First-principles data

When monoclinic Zr2FePtSbAs (Cc) is calculated with DFT (PBEsol) (remark: doubtful), the conduction-band effective mass is 1.72 m₀.
When Bi on the Te site (Bi_Te) (site 1 of 2) in monoclinic Cd6SSe3Te2 (Pm) (1 in 8) is calculated with r2SCAN meta-GGA, the substitution energy E_sub is 2.10 eV.
When hexagonal Ti2Al (P-62m) is calculated with r2SCAN meta-GGA, the mean atomic volume is 16.7 A^3/atom.
We ran HSE06+D3 on rhombohedral GaTe (R-3m) and found that its cell parameter a is 4.091 Å, its lattice constant c is 25.66 Å, its D_calc is 5.286 g/cm^3, its average nearest-neighbour interatomic distance is 2.553 Å and its average interlayer spacing is 8.555 Å. Experimentally, GaTe (monoclinic, C2/m) has a density of 5.44 g/cm³.
When the (010) surface of orthorhombic Mg8Au3Sn2 (Cmmm) (13.7 Å film) is calculated with r2SCAN meta-GGA, the average nearest-neighbour interatomic distance is 2.790 Å, the film thickness measured between the outermost atomic centers is 13.70 Å and the shortest nearest-neighbor distance is 2.688 Å.
We ran DFT (PBEsol) on a neutral Ge vacancy defect (Vac_Ge) in alpha-cristobalite GeO2 (24-atom cell) and found that its net μ_spin per cell is 4 μ_B and its maximum spin magnetic moment on a single atom is 0.606 μ_B.
We ran DFT-LDA on a neutral Ga vacancy defect (Vac_Ga) (site 1 of 4) in monoclinic Ga2AlN3 (Pm) (48-atom cell, from the pure elements) (remark: doubtful: it includes the strain energy of another functional's geometry) and found that its ΔEf is 7.84 eV.
We ran PBEsol+DMFT on the (100) surface of tetragonal YVGe (P4/nmm) (5.8 Å film) and found that its largest long-lived d-shell local moment in the paramagnetic state is 1.181 μ_B, its maximum short-time (τ = 0) d-shell moment is 2.311 μ_B and its quasiparticle mass renormalization is 1.631.
When the (11-20) surface of hexagonal KLuO2 (P63/mmc) (6.7 Å film) is calculated with HSE06 hybrid DFT, the computed minimum vertical band gap is 3.101 eV.
When the (10-10) surface of rhombohedral Mo3Co3Al2 (R32) (10.0 Å film) is calculated with optB88-vdW, the WF is 4.43 eV.
When the (10-11) surface of SrMg2As2 (P-3m1) (6.8 Å film) is calculated with DFT-LDA (remark: doubtful: it includes the strain energy of another functional's geometry), the surface energy per unit area is 0.67 J/m^2.
When Ba2ZnO3 (C2/c) is calculated with rVV10, the computed largest eigenvalue gap in the neighborhood of the Fermi level is 2.767 eV and the computed gap between the highest occupied and lowest unoccupied levels is 2.767 eV.
We ran DFT (PBEsol) on trigonal AlSiO3 (P-31m) and found that its mean atomic volume is 10.8 A^3/atom.
We ran r2SCAN meta-GGA on a neutral Zn interstitial in Cd5ZnS2Te4 (Pm) (24-atom cell, from the pure elements) and found that its ΔEf is 2.22 eV.
We ran HSE06 hybrid DFT on neutral interstitial O (O_i) in rhombohedral Zr2ZnGa3 (R-3m) (24-atom cell, from the pure elements) (remark: doubtful: it includes the strain energy of another functional's geometry) and found that its ΔEf is -1.49 eV.
We ran r²SCAN+D3(BJ) on Cl on the Se site (Cl_Se) in monoclinic ZrSe2 (C2/m) (1 in 24) and found that its cell parameter a is 6.539 Å, its b-axis length is 3.779 Å, its lattice constant c is 6.657 Å, its mean distance between the dopant and its 3 nearest neighbours is 2.731 Å and its relative change in volume per atom is -1.261 %.